copper(I) dicyanamide (Cmcm, #63) (under +3.6% shear between [001] and [100]) was studied in PBEsol+D3 (remark: doubtful), where its hole eff. mass (directional harmonic avg.) equals 1.081 mₑ.
Within MACE-MPA-0 (machine-learned potential), Nb4Ge2BC (P312, #149) is found to have an atomic volume of 15 Å3/atom.
PtSn2Nb2S10 (P-3m1, #164) (at 6 gigapascals) was studied in rev-vdW-DF2, where its atomic volume equals 18 Å3/atom.
Within DFT (r2SCAN), SrCaMg2Cu4 (P4/mmm, #123) is found to have an a of 3.450 Å, a c lattice constant of 26.52 Å, a density of 4.528 g cm⁻³, an average nearest-neighbor distance ⟨dNN⟩ of 2.729 Å, a d_min(Cu–first shell) of 2.465 Å and a longest center-to-vertex distance in the Cu coordination polyhedron of 2.755 Å.
Within r2SCAN+D3(BJ), CH8N4O4S (P-1, #2) (at 2 gigapascals) (remark: doubtful) is found to have a hole eff. mass (directional harmonic avg.) of 4.912 mₑ.
Pb6S5 (C2/m) was studied in DFT (PBEsol), where its atomic volume equals 27 Å3/atom.
FeNi9Zn2 (P4/mmm, #123) (biaxially strained by -3% in the (001) plane, cell otherwise fixed) was studied in DFT (r2SCAN), where its N(E) within ~0.4 eV of EF equals 0.698 states/eV per atom, its spin polarization P close to the Fermi level equals -46.16 % and its largest single-site spin moment (m_max) equals 2.994 Bohr magnetons.
InAl2As2Sb (Cm, #8) (cell parameters taken from InAl2P2Sb) was studied in DFT (r2SCAN), where its average nearest-neighbor distance ⟨dNN⟩ equals 2.462 Å and its mean distance d_avg of the 4 nearest atoms from the As site equals 2.481 Å.